Task: estimate the HSE06 result for dolomite-type SrSn(BO3)2 in R-3 (window: 50 180).
Answer: HSE06-calculated position of the strongest infrared absorption line in the range 50 to 180 cm⁻¹ 144 1/cm, intensity of the strongest IR band between 50 and 180 cm⁻¹ (HSE06) 203 km/mol per formula unit, volume-normalized sum of IR mode intensities from 50 to 180 cm⁻¹ calculated with HSE06 3.06 km/mol per Å³, HSE06 intensity of the strongest IR-active mode in the 50–180 cm⁻¹ region, normalized to the summed IR intensity of the entire spectrum 3 % and ω_max(Γ) in HSE06 without LO-TO splitting 1261 1/cm